First-principles data

formula & case & functional & remark & ³³S HFC tensor principal component (smallest in magnitude) [MHz] & ³³S principal hyperfine coupling constant of intermediate magnitude [MHz] & sulfur-33 hyperfine interaction principal value of greatest magnitude [MHz] \\
\hline
diamond cubic elemental silicon & substitutional C next to substitutional S, charge +1, spin 1/2, about C3v symmetry, nucleus: S with 3 Si at 2.30 to 2.31 Å, part of the defect, 3.21 Å from the atom with the most spin & HSE06 & sensitive to the k-mesh; the isotropic part lacks core polarization & 25.9 & 25.9 & 29.8 \\